Computed values

At the HSE06 level, Se on F's site in α-AlF3 (R-3c) (remark: an unsure finite-size correction; the carriers may be the host's own; a charge may not be stable; the host's gap may be too narrow; not checked against measurements) shows a (+5/+4) level relative to the valence band maximum of 0.68 eV and a (+5/+4) level's depth below the conduction band minimum of 9.87 eV.